DFT results

LAK on r2SCAN geometries predicts that a Ga atom (with a share of the trapped electrons; neighbours O at 1.85, 1.93 and 1.97 Å; nearest metal Zn at 2.42 Å; 1.53 Å from the defect) at an O vacancy (charge 0; the missing O was bonded to 1 Ga and 3 Zn; nearest metals Ga at 1.5 Å, Zn at 1.5 Å, Zn at 2.6 Å, Zn at 2.7 Å and Ga at 3.6 Å) in amorphous InGaZnO4 (remark: such values missed their lab check; a learned potential made the glass) has a C_Q (e²qQ/h) of ⁷¹Ga of -31.3 MHz and a quadrupolar asymmetry parameter ηQ of 0.52. transition-state theory on rev-vdW-DF2//r2SCAN+rVV10 gives the reaction [C4H9O3P]H* + HfCl4 → [C4H9O3P]HfCl3* + HCl at a full inhibitor layer of butylphosphonic acid (bound by BuPO3H2 + OH* → PC4H10O3* + H2O; 0.7 per nm²) on model SiOCH: methylated a-SiO2, 2.8 Si-CH3 nm⁻², 1.4 OH nm⁻² (A = 1.45 nm², P = 10 Pa) (remark: not checked against measurements; a chelated product may be lower; no saddle was found; one patch of a glass that a learned potential made; the products lie above the transition state; the slab may have a lower form; with estimated vibrations) a base-10 logarithm of the per-site net rate in s⁻¹ at 150 °C, assuming no competing reactions of 2.6, a base-10 logarithm of the per-site net rate in s⁻¹ at 250 °C, assuming no competing reactions of 4.1 and a base-10 logarithm of the per-site net rate in s⁻¹ at 350 °C, assuming no competing reactions of 4.0.